DFT results

## Co-Ni-Be compound CoNiBe2 [Fm-3m]
DFT (r2SCAN) results
volume: 8.5 Å3/atom

## B13C3N12 [P-6]
DFT (r2SCAN) results
net spin moment: 0.00 Bohr magnetons per atom

## Na-Ca-Pd compound Na2CaPd2 [I4/mmm]
DFT (r2SCAN) results
volume: 23.1 Å3/atom

## potassium copper silicide (KCu5Si3) [Cmcm], (010) facet
DFT-PBEsol results
WF: 3.41 eV